First-principles data

[r2SCAN] Pd6TeSe (space group Amm2): Pd-4d N(EF) per eV per Pd atom = 0.37, Te-5s N(EF) per eV per Te atom = 0.067, Te-5p N(EF) per eV per Te atom = 0.42, Se-4p N(EF) per eV per Se atom = 0.53
[r2SCAN] CoRh5 (space group P2/m): Co-3d N(EF) per eV per Co atom = 1.14, Rh-4d N(EF) per eV per Rh atom = 1.03